First-principles data

Calculations on the band of the rock of SiH2 bonded to Ge and Si (mixed with the rock of SiH3 bonded to Si; motion of the slab's own bonds; one mode per cell) at the reacting site after the step Si2H6(g) → Si2H5* + H* (at the two atoms of one dimer (bare Si and bare Ge)) on Si(001)-2×1 with all other surface sites capped by H (lateral cell size 2.4 nm²) with rev-vdW-DF2 (remark: not checked against measurements; the product may have lower forms; less sure, as it couples to atoms that were held) yield an IR intensity per cell with the field normal to the surface of 2.4 km/mol.

With r2SCAN+rVV10, we obtain for the band of the umbrella of SiH3 bonded to O (mixed with the O-Si stretch of SiH3 bonded to O; the lower in wavenumber of 2 such; one mode per cell) at the reacting site after the step Hf-O-H* + SiH3(NiPr2) → Hf-O-SiH3* + HNiPr2 (earlier: HfCl4 binds at O-H and loses Cl as HCl, then H2O replaces the grafted group's Cl with OH, releasing HCl (three times)) on SiO₂(101) (α-cristobalite, 4.9 single silanols/nm²) (lateral cell size 1.6 nm²) (remark: not checked against measurements; the product may have lower forms) an IR intensity per cell with the field normal to the surface of 580 km/mol.